DFT results

Q: What does AM05 give for LaSeTeTl (space group R3m, rhombohedral)?
A: The electron effective mass is 0.91 electron masses.

Task: estimate the DFT-PBEsol result for FeNi (space group P4/nmm, tetragonal).
Answer: density 8.875 g/cm³, mean distance to the nearest neighbour 2.442 Å, lattice constant a 2.442 Å, lattice constant c 7.185 Å and mean distance from the Ni site to its 8 nearest neighbours 2.456 Å
As measured, FeNi (tetrataenite, P4/mmm) has a density of 8.28 g/cm³.

Task: estimate the EV93 result for YZr2Co3 (space group P4/mmm).
Answer: spin polarisation near the Fermi level 43.09 %

Task: estimate the DFT-PBEsol result for AuNi$_{2}$Pd$_{9}$ (space group P4/mmm, tetragonal) (at 3 GPa).
Answer: change in volume -1.422 %